First-principles data

Crystal  Space group  Method  Result
Cs2KTiF6  Immm  r2SCAN+U  mean Bader charge (Cs) 0.92 e; mean Bader charge (K) 0.89 e; mean Bader charge (Ti) 2.19 e; mean Bader charge (F) -0.82 e
potassium lead rhodium oxide KPbRhO4  No. 74  r2SCAN shifted to the HSE06 gap  refractive index at 589 nm (along a) 3.42; refractive index at 589 nm (along b) 3.36; refractive index at 589 nm (along c) 4.07